Computed values

Formula; Space group; Functional; Density of states N(E) averaged over approximately E_F ± 0.4 eV [states/eV per atom]
Ta4InC3; P63/mmc; GGA-PBEsol; 0.275